Simulation summary

* CrIr₆Ru₂ [C2/m], +1.6% (001) biaxial strain: HSE06 hybrid DFT density of states within about 0.2 eV of the Fermi level 0.683 states/eV per atom
* Ti2Nb2CN [P3m1]: r2SCAN+rVV10 density of states within about 0.2 eV of the Fermi level 0.658 states/eV per atom
* Ti2IrAl5 [C2/m]: DFT-LDA density of states within about 0.2 eV of the Fermi level 0.532 states/eV per atom
* Ag₃Ti [P4/nmm]: DFT (PBEsol) density of states within about 0.2 eV of the Fermi level 0.345 states/eV per atom
* GaMg₂Zr [I4/mmm], at the lattice parameters of ZrGaAl₂: r2SCAN meta-GGA density of states within about 0.2 eV of the Fermi level 0.843 states/eV per atom, mean Fermi velocity 3.881 10⁵ m/s
* FeNi₃Rh₃ [I4mm], at the lattice parameters of FeCo₃Ni₃: HSE06 hybrid DFT density of states within about 0.2 eV of the Fermi level 0.452 states/eV per atom, spin polarisation near the Fermi level -37.04 %, largest spin moment on one atom 3.291 μB
* CaF₆In [Fm-3m], +1.5% (001) biaxial strain: DFT (PBEsol) (remark: doubtful: the average over energy may be far from the value at the Fermi level itself, and can even change the other way) density of states within about 0.2 eV of the Fermi level 1.705 states/eV per atom
* CoPdRhZr [Pmmm]: r2SCAN+SOC density of states within about 0.2 eV of the Fermi level 0.416 states/eV per atom, largest spin moment on one atom 1.781 μB, largest orbital moment on one atom, in size 0.067 μB
* GdIn₂ [P6/mmm]: HSE06 hybrid DFT density of states within about 0.2 eV of the Fermi level 0.360 states/eV per atom, spin polarisation near the Fermi level -28.87 %, largest spin moment on one atom 6.981 μB
* As₂NiSrTa [I-4m2]: HSE06 hybrid DFT density of states within about 0.2 eV of the Fermi level 0.530 states/eV per atom
* Fe₂MnPd [Fm-3m], 5 GPa: HSE06 hybrid DFT density of states within about 0.2 eV of the Fermi level 0.480 states/eV per atom, spin polarisation near the Fermi level -52.52 %, largest spin moment on one atom 3.740 μB
* AgNiSi₂Zr [I-4m2]: DFT-LDA density of states within about 0.2 eV of the Fermi level 0.321 states/eV per atom